Computed values

At the LAK on r2SCAN geometries level, a Zn atom (bonded to 4 O; 3.84 Å from the defect) at interstitial H (charge -1; as H on metal; nearest metals Zn at 1.5 Å, In at 2.0 Å, In at 3.3 Å, Zn at 3.6 Å and In at 3.7 Å) in amorphous In-Ga-Zn-O (In:Ga:Zn = 1:1:2) (remark: such values missed their lab check; a learned potential made the glass; usually not the lowest form at this charge; includes a lasting rearrangement of the glass) shows a ⁶⁷Zn quadrupole coupling C_Q (eQV_zz/h) of 19.6 MHz.
At the LAK on r2SCAN geometries level, a Zn atom (bonded to 5 O; 3.22 Å from the defect) at interstitial H (charge -1; as a hydroxyl; nearest metals Ga at 2.3 Å, Ga at 2.4 Å, Ga at 2.7 Å, Zn at 2.7 Å and Zn at 2.7 Å) in InGaZnO$_4$ (amorphous) (remark: such values missed their lab check; a learned potential made the glass; the structure isn't a minimum in HSE06; it may ionize in a larger cell; metals trap two of the electrons, and in HSE06 such forms are almost never as stable as charge +1; includes a lasting rearrangement of the glass) shows a ⁶⁷Zn quadrupole coupling C_Q (eQV_zz/h) of 14.7 MHz.
At the r2SCAN level, a Zn atom (bonded to 4 O; 3.63 Å from the defect) at interstitial H (charge -1; as a hydroxyl; nearest metals Zn at 2.3 Å, Zn at 2.3 Å, Zn at 2.6 Å, Zn at 2.7 Å and Zn at 2.9 Å) in amorphous In-Zn oxide (In:Zn = 1:5) (remark: such values missed their lab check; a learned potential made the glass; it may ionize in a larger cell; metals trap two of the electrons, and in HSE06 such forms are almost never as stable as charge +1) shows a ⁶⁷Zn quadrupole coupling C_Q (eQV_zz/h) of 19.3 MHz and an EFG asymmetry parameter η of 0.76.
According to HSE06 on r2SCAN geometries, a Zn atom (bonded to 5 O at 1.90 to 2.47 Å) in amorphous In-Ga-Zn oxide (In:Ga:Zn = 2:2:1) (defect-free, quenched sample 6) (remark: such values missed their lab check; a learned potential made the glass; the sign means little, as η is near 1) has a ⁶⁷Zn quadrupole coupling C_Q (eQV_zz/h) of 31.7 MHz.
At the r2SCAN with semicore states level, a Zn atom (bonded to 6 O at 2.05 to 2.33 Å) in amorphous In-Ga-Zn-O (In:Ga:Zn = 4:1:1) (undefected host, quenched structure no. 1) (remark: such values missed their lab check; a learned potential made the glass) shows a ⁶⁷Zn quadrupole coupling C_Q (eQV_zz/h) of 11.4 MHz.
According to HSE06 on r2SCAN geometries, a Zn atom (bonded to 4 O; 2.77 Å from the defect) at an O vacancy holding one H (charge -1; as H on metal; the missing O was bonded to 1 Ga and 3 Zn; nearest metals Ga at 1.6 Å, Zn at 1.6 Å, Ga at 2.0 Å, Ga at 3.2 Å and Ga at 3.3 Å) in amorphous In-Ga-Zn-O (In:Ga:Zn = 1:3:2) (remark: such values missed their lab check; a learned potential made the glass; it may ionize in a larger cell; metals trap two of the electrons, and in HSE06 such forms are almost never as stable as charge +1) has a ⁶⁷Zn quadrupole coupling C_Q (eQV_zz/h) of -22.4 MHz.
According to LAK on r2SCAN geometries, a Zn atom (bonded to 4 O; 3.72 Å from the defect) at an O vacancy (charge 0; the missing O was bonded to 4 Zn; nearest metals Zn at 1.5 Å, Zn at 1.5 Å, Zn at 1.8 Å, Ga at 2.9 Å and Zn at 3.0 Å) in amorphous Ga-Zn oxide (Ga:Zn = 1:2) (remark: such values missed their lab check; a learned potential made the glass) has a ⁶⁷Zn quadrupole coupling C_Q (eQV_zz/h) of -8.9 MHz.
According to r2SCAN, a Zn atom (bonded to 4 O; 2.29 Å from the defect) at interstitial H (charge +1; as a hydroxyl; nearest metals Zn at 2.3 Å, In at 2.6 Å, In at 2.7 Å, In at 2.7 Å and Zn at 3.0 Å) in amorphous In-Ga-Zn-O (In:Ga:Zn = 5:1:3) (remark: such values missed their lab check; a learned potential made the glass; the sign means little, as η is near 1) has a ⁶⁷Zn quadrupole coupling C_Q (eQV_zz/h) of 15.5 MHz and an EFG asymmetry parameter η of 0.94.
According to LAK on r2SCAN geometries, a Zn atom (neighbours O at 1.93, 1.96, 2.16 and 2.30 Å; H at 1.63 Å; nearest metal Zn at 2.55 Å; 1.63 Å from the defect) at interstitial H (charge -1; as H on metal; nearest metals Zn at 1.6 Å, Zn at 1.8 Å, Zn at 1.8 Å, Zn at 2.5 Å and Zn at 3.3 Å) in non-crystalline In-Zn oxide of metal composition In:Zn = 1:3 (remark: such values missed their lab check; a learned potential made the glass; usually not the lowest form at this charge; the sign means little, as η is near 1) has a ⁶⁷Zn quadrupole coupling C_Q (eQV_zz/h) of 23.2 MHz and an EFG asymmetry parameter η of 1.
At the r2SCAN with semicore states level, a Zn atom (bonded to 4 O at 1.95 to 2.00 Å) in amorphous In-Ga-Zn-O (In:Ga:Zn = 1:1:4) (undefected host, quenched structure no. 3) (remark: such values missed their lab check; a learned potential made the glass) shows a ⁶⁷Zn quadrupole coupling C_Q (eQV_zz/h) of 12.1 MHz.
According to HSE06 on r2SCAN geometries, a Zn atom (neighbours O at 1.93, 2.00 and 2.01 Å; H at 1.69 and 2.09 Å; nearest metal Ga at 3.11 Å; 1.69 Å from the defect) at an O vacancy holding two H (charge 0; as two H on metals; the missing O was bonded to 2 Ga and 1 Zn; nearest metals Ga at 1.8 Å, Zn at 1.9 Å, Ga at 2.2 Å, Zn at 3.2 Å and Ga at 3.2 Å) in non-crystalline Ga-Zn oxide of metal composition Ga:Zn = 1:1 (remark: such values missed their lab check; a learned potential made the glass) has a ⁶⁷Zn quadrupole coupling C_Q (eQV_zz/h) of -11.5 MHz and an EFG asymmetry parameter η of 0.22.
At the HSE06 on r2SCAN geometries level, a Zn atom (bonded to 4 O; 2.86 Å from the defect) at interstitial H (charge -1; as H on metal; nearest metals Zn at 1.7 Å, In at 1.9 Å, Zn at 2.8 Å, Zn at 2.9 Å and Zn at 3.2 Å) in amorphous In-Ga-Zn-O (In:Ga:Zn = 1:3:6) (remark: such values missed their lab check; a learned potential made the glass; usually not the lowest form at this charge) shows a ⁶⁷Zn quadrupole coupling C_Q (eQV_zz/h) of 25.8 MHz.
At the LAK on r2SCAN geometries level, a Zn atom (bonded to 4 O; 3.69 Å from the defect) at interstitial H (charge -1; as a hydroxyl; nearest metals Zn at 2.6 Å, In at 2.7 Å, In at 2.7 Å, Zn at 2.9 Å and In at 2.9 Å) in amorphous In-Ga-Zn oxide (In:Ga:Zn = 2:1:2) (remark: such values missed their lab check; a learned potential made the glass; it may ionize in a larger cell; metals trap two of the electrons, and in HSE06 such forms are almost never as stable as charge +1) shows a ⁶⁷Zn quadrupole coupling C_Q (eQV_zz/h) of -21.9 MHz.
At the HSE06 on r2SCAN geometries level, a Zn atom (bonded to 4 O; 2.58 Å from the defect) at an O vacancy holding two H (charge +2; as one H on metal and a hydroxyl; the missing O was bonded to 4 In; nearest metals In at 2.0 Å, In at 2.1 Å, In at 2.4 Å, In at 2.6 Å and In at 3.5 Å) in non-crystalline In-Zn oxide of metal composition In:Zn = 1:1 (remark: such values missed their lab check; a learned potential made the glass) shows a ⁶⁷Zn quadrupole coupling C_Q (eQV_zz/h) of -22.9 MHz.
At the r2SCAN with semicore states level, a Zn atom (bonded to 4 O at 1.93 to 2.09 Å) in amorphous In-Ga-Zn-O (In:Ga:Zn = 5:1:6) (undefected host, quenched structure no. 1) (remark: such values missed their lab check; a learned potential made the glass) shows a ⁶⁷Zn quadrupole coupling C_Q (eQV_zz/h) of 10.2 MHz.
According to LAK on r2SCAN geometries, a Zn atom (bonded to 4 O; 2.48 Å from the defect) at interstitial H (charge -1; as H on metal; nearest metals In at 1.7 Å, Zn at 2.4 Å, Zn at 2.4 Å, Zn at 2.5 Å and In at 2.8 Å) in amorphous In-Ga-Zn oxide (In:Ga:Zn = 3:1:2) (remark: such values missed their lab check; a learned potential made the glass; usually not the lowest form at this charge) has a ⁶⁷Zn quadrupole coupling C_Q (eQV_zz/h) of 22.1 MHz.